DFT results

Formula, System, Functional, Remark, C_Q (e²qQ/h) of ¹¹⁵In [MHz]
amorphous InGaZnO4 cooled from the melt at 3 K/ps, "In atom (bonded to 6 O; 2.52 Å from the defect) at an O vacancy holding one H (charge -1; as H on metal; the missing O was bonded to 2 Ga and 1 Zn; nearest metals Ga at 1.6 Å, Zn at 1.7 Å, Ga at 2.1 Å, Ga at 3.1 Å and Zn at 3.5 Å)", HSE06 on r²SCAN geometries, "such values missed their lab check, which had only other elements; a learned potential made the glass; it may ionize in a larger cell; metals trap two of the electrons, and in HSE06 such forms are almost never as stable as charge +1", 269